Computed values

| crystal | symmetry | theory | result |
|---|---|---|---|
| CTGS (TaGa$_{3}$Ca$_{3}$Si$_{2}$O$_{14}$) | - | DFT-r2SCAN | largest longitudinal e 0.21 C/m²; largest longitudinal d 2.7 pC/N; largest shear d 38.2 pC/N; size of hydrostatic d 0.0 pC/N; largest longitudinal g 12.0 mV m/N; largest thickness coupling k2 0.1 % |
| MgLa$_{6}$Ge$_{2}$Se$_{14}$ | P3 | r2SCAN+rVV10 and r2SCAN | largest longitudinal e 0.65 C/m²; largest longitudinal d 15.4 pC/N; largest shear d 20.0 pC/N; size of hydrostatic d 1.8 pC/N; largest longitudinal g 84.5 mV m/N; largest thickness coupling k2 2.8 % |
| Sr$_{6}$FeC$_{2}$N$_{7}$ | P2$_{1}$2$_{1}$2 | r2SCAN and PBEsol+U | largest longitudinal e 0.41 C/m²; largest longitudinal d 8.0 pC/N; largest shear d 18.9 pC/N; size of hydrostatic d 0.0 pC/N; largest longitudinal g 57.1 mV m/N; largest thickness coupling k2 1.2 % |
| γ-BeLi$_{2}$SiO$_{4}$ | - | DFT-r2SCAN | largest longitudinal e 0.17 C/m²; largest longitudinal d 1.1 pC/N; largest shear d 2.1 pC/N; size of hydrostatic d 0.0 pC/N; largest longitudinal g 19.8 mV m/N; largest thickness coupling k2 0.3 % |
| VCo$_{4}$NiS$_{8}$ | R3m | r2SCAN+U and HSE06 | largest longitudinal e 0.49 C/m²; largest longitudinal d 4.9 pC/N; largest shear d 10.4 pC/N; size of hydrostatic d 2.3 pC/N; largest longitudinal g 37.4 mV m/N; largest thickness coupling k2 1.1 % |
| BiAgCa$_{2}$S$_{4}$ | Fmm2 | DFT-r2SCAN | largest longitudinal e 2.45 C/m²; largest longitudinal d 29.3 pC/N; largest shear d 58.5 pC/N; size of hydrostatic d 20.8 pC/N; largest longitudinal g 80.2 mV m/N; largest thickness coupling k2 17.2 % |
| K$_{2}$HAsO$_{4}$·6H$_{2}$O | Cc | DFT-r2SCAN | largest longitudinal e 0.20 C/m²; size of hydrostatic d 2.7 pC/N; largest clamped film e31f 0.20 C/m²; largest harvesting figure 0.8 GPa |
| InMnO$_{3}$ | P6$_{3}$cm | r2SCAN+U and HSE06 | largest longitudinal e 0.56 C/m²; largest longitudinal d 2.8 pC/N; largest shear d 3.5 pC/N; size of hydrostatic d 0.2 pC/N; largest longitudinal g 18.6 mV m/N; largest thickness coupling k2 0.6 % |
| HfAg$_{4}$Te$_{4}$ | I-42m | r2SCAN+rVV10 and r2SCAN | largest longitudinal e 0.15 C/m²; largest longitudinal d 5.6 pC/N; largest shear d 13.5 pC/N; size of hydrostatic d 0.0 pC/N; largest longitudinal g 70.0 mV m/N; largest thickness coupling k2 0.4 % |
| ordered MgSnAs$_{1.5}$P$_{0.5}$ | C2 | r2SCAN+rVV10 and r2SCAN | largest longitudinal e 0.11 C/m²; largest longitudinal d 1.6 pC/N; largest shear d 2.9 pC/N; size of hydrostatic d 0.3 pC/N; largest longitudinal g 15.7 mV m/N; largest thickness coupling k2 0.1 % |
| Al$_{4}$MnZnSe$_{8}$ | P-4 | r2SCAN+rVV10 and HSE06 | largest longitudinal e 0.14 C/m²; largest longitudinal d 2.0 pC/N; largest shear d 4.5 pC/N; size of hydrostatic d 0.0 pC/N; largest longitudinal g 28.5 mV m/N; largest thickness coupling k2 0.3 % |
| Sr2AlVO5 | Ima2 | r2SCAN+U and HSE06 | largest longitudinal e 0.48 C/m²; largest longitudinal d 3.3 pC/N; largest shear d 6.0 pC/N; size of hydrostatic d 2.0 pC/N; largest longitudinal g 32.6 mV m/N; largest thickness coupling k2 1.1 % |
| SnLaF$_{7}$ | P2$_{1}$ | DFT-r2SCAN | largest longitudinal e 0.32 C/m²; largest shear d 9.8 pC/N; largest longitudinal g 164 mV m/N; largest clamped film e31f 0.21 C/m²; largest harvesting figure 0.78 GPa |
| ordered BeTe$_{0.6}$Se$_{0.4}$ | I-4m2 | DFT-r2SCAN | largest longitudinal e 0.32 C/m²; largest longitudinal d 2.8 pC/N; largest shear d 4.9 pC/N; size of hydrostatic d 0.0 pC/N; largest longitudinal g 37.9 mV m/N; largest thickness coupling k2 1.0 % |
| BaSrSiO4 | P212121 | DFT-r2SCAN | largest longitudinal e 0.08 C/m²; largest longitudinal d 0.9 pC/N; largest shear d 2.8 pC/N; size of hydrostatic d 0.0 pC/N; largest longitudinal g 7.4 mV m/N; largest thickness coupling k2 0.0 % |
| Ca4OCl6 | P63mc | DFT-r2SCAN | largest longitudinal e 0.14 C/m²; largest longitudinal d 2.5 pC/N; largest shear d 3.4 pC/N; size of hydrostatic d 0.5 pC/N; largest longitudinal g 32.3 mV m/N; largest thickness coupling k2 0.3 % |
| NiMnO$_{3}$H | Cmc2$_{1}$ | r2SCAN+U and HSE06 | largest longitudinal e 0.45 C/m²; largest longitudinal d 3.3 pC/N; largest shear d 4.1 pC/N; size of hydrostatic d 1.0 pC/N; largest longitudinal g 41.3 mV m/N; largest thickness coupling k2 1.3 % |
| YScGe2O7 | C2 | DFT-r2SCAN | largest longitudinal e 1.19 C/m²; largest longitudinal d 24.4 pC/N; largest shear d 58.7 pC/N; size of hydrostatic d 3.5 pC/N; largest longitudinal g 176 mV m/N; largest thickness coupling k2 7.6 % |
| GaPtNb | F-43m | DFT-r2SCAN | largest longitudinal e 0.20 C/m²; largest longitudinal d 1.1 pC/N; largest shear d 1.9 pC/N; size of hydrostatic d 0.0 pC/N; largest longitudinal g 4.1 mV m/N; largest thickness coupling k2 0.1 % |
| AgIn2PSe2 | I-4m2 | r2SCAN+rVV10 and r2SCAN | largest longitudinal e 0.23 C/m²; largest longitudinal d 5.5 pC/N; largest shear d 11.2 pC/N; size of hydrostatic d 0.0 pC/N; largest longitudinal g 51.0 mV m/N; largest thickness coupling k2 0.6 % |
| Na4Al3Si3O12Cl | P-43n | DFT-r2SCAN | largest longitudinal e 0.28 C/m²; largest longitudinal d 3.9 pC/N; largest shear d 6.8 pC/N; size of hydrostatic d 0.0 pC/N; largest longitudinal g 89.4 mV m/N; largest thickness coupling k2 1.7 % |
| quaternary Heusler AlCoFeTi | - | DFT-r2SCAN | largest longitudinal e 0.45 C/m²; largest longitudinal d 1.5 pC/N; largest shear d 2.6 pC/N; size of hydrostatic d 0.0 pC/N; largest longitudinal g 3.2 mV m/N; largest thickness coupling k2 0.1 % |
| AlIrRuTi | F-43m | DFT-r2SCAN | largest longitudinal e 0.54 C/m²; largest longitudinal d 1.9 pC/N; largest shear d 3.2 pC/N; size of hydrostatic d 0.0 pC/N; largest longitudinal g 4.3 mV m/N; largest thickness coupling k2 0.2 % |
| Sm3MnAlS7 | P63 | r2SCAN and HSE06 | largest longitudinal e 1.38 C/m²; largest longitudinal d 25.5 pC/N; largest shear d 26.1 pC/N; size of hydrostatic d 9.0 pC/N; largest longitudinal g 135 mV m/N; largest thickness coupling k2 12.7 % |